Computed values

Calculations on Ta3CSe3 in R-3 with rVV10 (remark: without LO-TO splitting) yield a maximum zone-center phonon frequency (no LO-TO splitting) of 584 1/cm.

With rVV10, we obtain for Sn2CaO3 in Pnma, orthorhombic (remark: without LO-TO splitting) a maximum zone-center phonon frequency (no LO-TO splitting) of 599 1/cm.

Calculations on Bi2AsSe in R-3m with MACE-MPA-0 (machine-learned potential) (remark: doubtful: it relaxed to a cell whose proportions differ from the given one's by over 8%; without LO-TO splitting) yield a maximum zone-center phonon frequency (no LO-TO splitting) of 141 1/cm.

With PET-MAD-S 1.6 (machine-learned potential), we obtain for BiAgSrSe3 in P2_1/m, monoclinic (remark: without LO-TO splitting) a maximum zone-center phonon frequency (no LO-TO splitting) of 159 1/cm.

Calculations on InPdBa in P2_13, cubic with PET-OMat-S (machine-learned potential) (remark: without LO-TO splitting) yield a maximum zone-center phonon frequency (no LO-TO splitting) of 176 1/cm.

With PBEsol, we obtain for ordered Ga0.6Al0.4As0.8Sb0.2 in Cm, monoclinic (remark: without LO-TO splitting) a maximum zone-center phonon frequency (no LO-TO splitting) of 357 1/cm.

Calculations on ZnZrSc2 in P4/mmm, tetragonal with PBEsol (remark: without LO-TO splitting) yield a maximum zone-center phonon frequency (no LO-TO splitting) of 208 1/cm.

With SevenNet-l3i5 (machine-learned potential), we obtain for InCoIrHf in F-43m, cubic (remark: without LO-TO splitting) a maximum zone-center phonon frequency (no LO-TO splitting) of 157 1/cm.